According to DFT (r2SCAN), the thulium hafnium nickel antimonide TmHf5NiSb2 (Amm2) has a ΔHf of -0.57 eV per atom.
At the DFT (r2SCAN) level, the iron nickel silicide FeNi3Si2 (P-3m1) shows a mean atomic volume of 10.8 Å^3/atom.
According to r2SCAN+rVV10, the sodium magnesium indium telluride NaMg3InTe5 (C2221) has a theoretical Eg (direct) of 2.24 eV.
At the DFT (r2SCAN) level, PaO2F (Pnma) shows a mean atomic volume of 12.3 Å^3/atom.
At the r2SCAN+U level, the cesium iron titanium oxide CsFeTiO4 (R32) shows a maximum local magnetic moment of 3.67 Bohr magnetons, a magnetisation μ0M of 0.00 T and a min(E_non-FM) − EFM of -294 meV per magnetic atom.
According to r2SCAN+rVV10, Pb2ThKrO4 (P4/mmm) has a K0 of 29 GPa.
At the r2SCAN+U level, KNaO (P4/nmm) shows a theoretical bandgap energy of 3.04 eV.
At the DFT (r2SCAN) level, A-site-ordered perovskite LaMn3Cr4O12 shows a ΔHf of -2.52 eV per atom.
At the r2SCAN+U level, the zinc iron ruthenium oxide Zn2FeRuO6 (R3) shows a mean atomic volume of 10.3 Å^3/atom.
According to r2SCAN+U, the ruthenium vanadium oxide RuVO5 (P4/n) has a ΔHf of -1.67 eV per atom.
At the hybrid DFT (HSE06) level, Y2SeS2 (Fddd) shows a theoretical bandgap energy of 2.32 eV.
At the DFT (r2SCAN) level, Mg4TlPb intermetallic (P4/mmm) shows a net magnetization of 0.00 μB/atom.
At the DFT (r2SCAN) level, LiRhPtGa intermetallic (F-43m) shows a volumetric mass density of 11.94 g/cc, an E_compound − E_competing phases of -10 meV/atom, an atomisation energy per atom of 4.62 eV per atom and a density of states at the Fermi level of 0.27 per eV per atom.
According to r2SCAN+U, Rb2MnO3 (C2/c) has a ΔHf of -1.76 eV per atom.
According to DFT (r2SCAN), the iron boride Fe4B (P21/c) has a ΔHf of -0.10 eV per atom.
At the hybrid DFT (HSE06) level, BaSi2O4S (F-43m) shows a net magnetization of 0.00 μB/atom.